LDA gives polar o-phase Hf0.5Zr0.5O2 (Pca2_1) doped with Al on 6.25% of cation sites, with 1.56% of the O sites vacant for charge compensation and a further 1.56% vacant uncompensated (zero stress, one Hf15Zr15Al2O62 SQS supercell, best unconstrained minimum-energy path found for switching 32 f.u.) (remark: not checked against measurements; the saddle is unconfirmed; a path that begins at a vacancy wasn't tried) a ΔE_sw (switching barrier) of 59.3 meV per formula unit.

r2SCAN gives wurtzite Ga0.75Sc0.25N alloyed with B at 8.33% of the cation sites (zero stress, one Ga32Sc12B4N48 SQS supercell, best unconstrained minimum-energy path found for switching 48 f.u.) (remark: not checked against measurements) a ΔE_sw (switching barrier) of 78.1 meV per formula unit.

HSE06 on r2SCAN+rVV10 geometries predicts that C-doped polar orthorhombic Hf0.5Zr0.5O2 (Pca2₁) with C on 6.25% of cation sites (fully relaxed, one Hf15Zr15C2O64 SQS, uniform shift-across (SA) switching path through Pbcm, O passing through the cation planes) (remark: not checked against measurements) has a ΔE_sw (switching barrier) of 233.1 meV per formula unit.

LDA predicts that Y-doped polar orthorhombic Hf0.5Zr0.5O2 (Pca2₁) with Y on 6.25% of cation sites and charge-compensating vacancies on 1.56% of O sites ((111) film biaxially strained by 0%, one Hf15Zr15Y2O63 SQS, P reversal in 32 f.u., lowest path found, path unconstrained) (remark: not checked against measurements) has a ΔE_sw (switching barrier) of 36.2 meV per formula unit.

r2SCAN gives polar orthorhombic (Pca21) Hf0.5Zr0.5O2 with Ga on 6.25% of the cation sites and compensating vacancies on 1.56% of the O sites ((111) film at +2% biaxial strain, one quasi-random Hf15Zr15Ga2O63 cell, lowest unconstrained path found for polarization reversal in 32 formula units) (remark: not checked against measurements; its saddle is one of uniform reversal) a ΔE_sw (switching barrier) of 23.3 meV per formula unit.

r2SCAN gives La-doped polar orthorhombic Hf0.5Zr0.5O2 (Pca2₁) with La on 6.25% of cation sites and charge-compensating vacancies on 1.56% of O sites (stress-free boundary conditions, one quasirandom Hf15Zr15La2O63 simulation cell, whole-cell polarization switching that swaps polar and spacer layers) (remark: not checked against measurements) a ΔE_sw (switching barrier) of 51.4 meV per formula unit, an energy of the polarization-reversed state with respect to the starting state, for a fixed dopant arrangement of 26.6 meV per formula unit and a ferroelectric polarization P_s along c, half of the total reversal 2P_s of 44.0 μC/cm².

HSE06 on r2SCAN+rVV10 geometries gives polar orthorhombic (space group No. 29, Pca2_1) ZrO2 containing Mo on 6.25% of cation sites and compensating cation-site vacancies on 3.12% of cation sites (stress-free, one Zr29Mo2O64 SQS, homogeneous ferroelectric reversal along the tetragonal-mediated path) (remark: not checked against measurements) a ΔE_sw (switching barrier) of 23.7 meV per formula unit.

HSE06 on r2SCAN+rVV10 geometries predicts that Ge-doped polar orthorhombic ZrO2 (Pca2₁) with Ge on 6.25% of cation sites ((111) layer under equibiaxial strain of +2%, one Zr30Ge2O64 special quasi-random cell, domain-wall-free switching through Pbcm with oxygen displaced across the cation layers) (remark: not checked against measurements; the polar phase is strongly distorted) has a ΔE_sw (switching barrier) of 221.2 meV per formula unit.

HSE06 on r2SCAN+rVV10 geometries gives Ba-doped polar orthorhombic HfO2 (Pca2₁) with Ba on 3.12% of cation sites and charge-compensating vacancies on 1.56% of O sites ((001) film biaxially strained by -3%, one Hf31BaO63 SQS, P reversal in 32 f.u., lowest path found, path unconstrained) (remark: not checked against measurements; the path passes a structure below both polar states) a ΔE_sw (switching barrier) of 31.6 meV per formula unit.

PBEsol predicts that Sc-doped polar orthorhombic ZrO2 (Pca2₁) with Sc on 6.25% of cation sites and charge-compensating vacancies on 1.56% of O sites ((111) layer under equibiaxial strain of 0%, one Zr30Sc2O63 special quasi-random cell, domain-wall-free polarization reversal through the tetragonal phase) (remark: not checked against measurements) has a ΔE_sw (switching barrier) of 30.2 meV per formula unit, an energy of the polarization-reversed state with respect to the starting state, for a fixed dopant arrangement of 4.2 meV per formula unit and a ferroelectric polarization P_s along c, half of the total reversal 2P_s of 50.3 μC/cm².

r2SCAN gives Al-doped polar orthorhombic Hf0.5Zr0.5O2 (Pca2₁) with Al on 6.25% of cation sites and charge-compensating vacancies on 1.56% of O sites ((001) epitaxial film, biaxial strain of -3%, alloy modelled by one Hf15Zr15Al2O63 SQS, spatially uniform switching where the spacer layers turn polar and the polar layers turn into spacers) (remark: not checked against measurements) a ΔE_sw (switching barrier) of 52.6 meV per formula unit, an energy of the polarization-reversed state with respect to the starting state, for a fixed dopant arrangement of 34.8 meV per formula unit and a ferroelectric polarization P_s along c, half of the total reversal 2P_s of 51.4 μC/cm².

r2SCAN+rVV10 predicts that polar orthorhombic (Pca21) Hf0.5Zr0.5O2 with Ca on 3.12% of the cation sites and compensating vacancies on 1.56% of the O sites ((111) film at +2% biaxial strain, one quasi-random Zr16Hf15CaO63 cell, uniform polarization reversal with the polar and spacer layers swapping roles) (remark: not checked against measurements; another path to the same state is lower) has a ΔE_sw (switching barrier) of 71.7 meV per formula unit.

HSE06 on r2SCAN+rVV10 geometries predicts that Sr-doped polar orthorhombic ZrO2 (Pca2₁) with Sr on 3.12% of cation sites and charge-compensating vacancies on 1.56% of O sites ((111) layer under equibiaxial strain of -2%, one Zr31SrO63 special quasi-random cell, domain-wall-free polarization reversal through the tetragonal phase) (remark: not checked against measurements) has a ΔE_sw (switching barrier) of 35.7 meV per formula unit.

r2SCAN predicts that polar orthorhombic (Pca21) HfO2 with Se on 6.25% of the anion sites (Hf32O60Se4 cell at zero stress, coherent polarization reversal along the Pbcm pathway, O ions moving across the cation planes) (remark: not checked against measurements) has a ΔE_sw (switching barrier) of 80.6 meV per formula unit, an energy of the polarization-reversed state with respect to the starting state, for a fixed dopant arrangement of 0.1 meV per formula unit and a ferroelectric polarization P_s along c, half of the total reversal 2P_s of 51.5 μC/cm².

r2SCAN+rVV10 predicts that wurtzite Al0.75Sc0.25N alloyed with Y at 8.33% of the cation sites ((0001) film biaxially strained by +2%, one Al32Sc12Y4N48 SQS, P reversal in 48 f.u., lowest path found, path unconstrained) (remark: not checked against measurements) has a ΔE_sw (switching barrier) of 53.5 meV per formula unit.

PBEsol predicts that wurtzite GaN alloyed with Yb at 33.3% of the cation sites (zero stress, one Ga32Yb16N48 SQS supercell, best unconstrained minimum-energy path found for switching 48 f.u.) (remark: not checked against measurements) has a ΔE_sw (switching barrier) of 62.6 meV per formula unit.

r2SCAN+rVV10 gives Sn-doped polar orthorhombic HfO2 (Pca2₁) with Sn on 25% of cation sites (fully relaxed, one Hf24Sn8O64 SQS, uniform shift-across (SA) switching path through Pbcm, O passing through the cation planes) (remark: not checked against measurements) a ΔE_sw (switching barrier) of 167.8 meV per formula unit, an energy of the polarization-reversed state with respect to the starting state, for a fixed dopant arrangement of 1.0 meV per formula unit and a ferroelectric polarization P_s along c, half of the total reversal 2P_s of 76.0 μC/cm².

LDA gives Mn-doped polar orthorhombic HfO2 (Pca2₁) with Mn on 3.12% of cation sites and charge-compensating vacancies on 1.56% of O sites (zero stress, one Hf31MnO63 SQS supercell, best unconstrained minimum-energy path found for switching 32 f.u.) (remark: not checked against measurements) a ΔE_sw (switching barrier) of 53.6 meV per formula unit.

LDA predicts that wurtzite AlN alloyed with In at 8.33% of the cation sites (Al44In4N48 SQS (one configuration), (0001) film strained biaxially by -3%, homogeneous +P to -P or reverse switching through the layered hexagonal structure) (remark: not checked against measurements) has a ΔE_sw (switching barrier) of 720.5 meV per formula unit, an energy of the polarization-reversed state with respect to the starting state, for a fixed dopant arrangement of 0.0 meV per formula unit and a ferroelectric polarization P_s along c, half of the total reversal 2P_s of 149.3 μC/cm².

r2SCAN+rVV10 gives polar orthorhombic (Pca21) ZrO2 with Ti on 6.25% of the cation sites ((001) film at +2% biaxial strain, one quasi-random Zr30Ti2O64 cell, uniform polarization reversal with oxygen crossing the cation planes, through Pbcm) (remark: not checked against measurements) a ΔE_sw (switching barrier) of 140.1 meV per formula unit, an energy of the polarization-reversed state with respect to the starting state, for a fixed dopant arrangement of 0.2 meV per formula unit and a ferroelectric polarization P_s along c, half of the total reversal 2P_s of 74.8 μC/cm².

r2SCAN+rVV10 gives wurtzite AlN alloyed with Gd at 8.33% of the cation sites (zero stress, single Al44Gd4N48 SQS, homogeneous polarization switching via the nonpolar h-BN-like phase) (remark: not checked against measurements) a ΔE_sw (switching barrier) of 234.5 meV per formula unit and an energy of the polarization-reversed state with respect to the starting state, for a fixed dopant arrangement of 0.8 meV per formula unit.

PBEsol gives gadolinium- and titanium-doped Pca2_1 Hf0.5Zr0.5O2 with the two dopants on 12.5% and 6.25% of the cation sites respectively and 3.12% of the O sites vacant for charge compensation (zero stress, one Hf13Zr13Gd4Ti2O62 SQS supercell, best unconstrained minimum-energy path found for switching 32 f.u.) (remark: not checked against measurements; the polar phase is strongly distorted) a ΔE_sw (switching barrier) of 57.6 meV per formula unit.

r2SCAN+rVV10 predicts that wurtzite AlN alloyed with B at 8.33% of the cation sites ((0001) film biaxially strained by -3%, one Al44B4N48 SQS, P reversal in 48 f.u., lowest path found, path unconstrained) (remark: not checked against measurements) has a ΔE_sw (switching barrier) of 94.7 meV per formula unit.

r2SCAN predicts that Ca-doped polar orthorhombic HfO2 (Pca2₁) with Ca on 3.12% of cation sites and charge-compensating vacancies on 1.56% of O sites ((111) layer under equibiaxial strain of +2%, one Hf31CaO63 special quasi-random cell, domain-wall-free polarization reversal through the tetragonal phase) (remark: not checked against measurements; the tetragonal structure is no minimum here, so the path may pass by others) has a ΔE_sw (switching barrier) of 47.6 meV per formula unit, an energy of the polarization-reversed state with respect to the starting state, for a fixed dopant arrangement of 9.9 meV per formula unit and a ferroelectric polarization P_s along c, half of the total reversal 2P_s of 42.4 μC/cm².